DFT results

Crystal & Space group & Method & Result \\
\hline
Mn7Sb(PO4)12 & P1 & r²SCAN+U & electrons per atom (filled shells, Mn 3d) 4.7; band centre from the Fermi level (filled shells, Mn 3d) -4.23 eV; electrons per atom (filled shells, Sb 5s) 0.6; band centre from the Fermi level (filled shells, Sb 5s) -10.56 eV; electrons per atom (filled shells, Sb 5p) 1.1; band centre from the Fermi level (filled shells, Sb 5p) -7.17 eV \\
KTlCr2O8 & P-3 & r2SCAN & electrons per atom (filled shells, Cr 3d) 3.9; band centre from the valence band top (filled shells, Cr 3d) -3.36 eV; electrons per atom (filled shells, O 2p) 4.7; band centre from the valence band top (filled shells, O 2p) -1.84 eV \\
K₂NiFeC₆N₆ & Fm3̄m & r2SCAN & electrons per atom (filled shells, K 3p) 6.0; band centre from the valence band top (filled shells, K 3p) -13.85 eV; electrons per atom (filled shells, Ni 3d) 8.2; band centre from the valence band top (filled shells, Ni 3d) -1.82 eV; electrons per atom (filled shells, Fe 3d) 6.8; band centre from the valence band top (filled shells, Fe 3d) -1.50 eV \\
AmFeSr₂O₆ & Fm3̄m & r²SCAN+U & electrons per atom (filled shells, O 2p) 5.0; band centre from the valence band top (filled shells, O 2p) -2.85 eV \\
Bi₂La₄Sb & I4̄2d & r²SCAN+rVV10 & electrons per atom (filled shells, La 5d) 2.1; band centre from the Fermi level (filled shells, La 5d) -2.05 eV; electrons per atom (filled shells, La 4f) 0.1; band centre from the Fermi level (filled shells, La 4f) -1.66 eV; electrons per atom (filled shells, Bi 6s) 1.6; band centre from the Fermi level (filled shells, Bi 6s) -10.92 eV \\
SrNaKBr₄ & Imma & r²SCAN+rVV10 & electrons per atom (filled shells, K 3p) 6.0; band centre from the valence band top (filled shells, K 3p) -11.58 eV; electrons per atom (filled shells, Br 4p) 5.8; band centre from the valence band top (filled shells, Br 4p) -1.02 eV \\
Ag₅RhY₆ & Cmmm & r2SCAN & electrons per atom (filled shells, Y 4d) 2.1; band centre from the Fermi level (filled shells, Y 4d) -1.95 eV; electrons per atom (filled shells, Rh 4d) 8.4; band centre from the Fermi level (filled shells, Rh 4d) -2.33 eV; electrons per atom (filled shells, Ag 4d) 9.7; band centre from the Fermi level (filled shells, Ag 4d) -5.25 eV \\
NiCo & P6̄m2 & r2SCAN & electrons per atom (filled shells, Co 3d) 7.7; band centre from the Fermi level (filled shells, Co 3d) -2.95 eV; electrons per atom (filled shells, Ni 3d) 8.8; band centre from the Fermi level (filled shells, Ni 3d) -2.50 eV \\
CdCa₃N & Pm3̄m & r2SCAN & electrons per atom (filled shells, Cd 4d) 10; band centre from the valence band top (filled shells, Cd 4d) -8.62 eV; electrons per atom (filled shells, N 2p) 4.9; band centre from the valence band top (filled shells, N 2p) -1.65 eV \\
Li3GaF6 & C2/c & r2SCAN & electrons per atom (filled shells, Ga 4s) 0.4; band centre from the valence band top (filled shells, Ga 4s) -4.72 eV; electrons per atom (filled shells, Ga 4p) 0.6; band centre from the valence band top (filled shells, Ga 4p) -2.88 eV; electrons per atom (filled shells, F 2p) 5.7; band centre from the valence band top (filled shells, F 2p) -1.41 eV \\
Ga₅Mg & Cmmm & r2SCAN & electrons per atom (filled shells, Ga 4s) 1.3; band centre from the Fermi level (filled shells, Ga 4s) -5.45 eV; electrons per atom (filled shells, Ga 4p) 2.0; band centre from the Fermi level (filled shells, Ga 4p) -4.19 eV \\
CaZnSi & P63/mmc & r2SCAN & electrons per atom (filled shells, Zn 3d) 10; band centre from the Fermi level (filled shells, Zn 3d) -7.90 eV; electrons per atom (filled shells, Si 3p) 4.3; band centre from the Fermi level (filled shells, Si 3p) -2.46 eV \\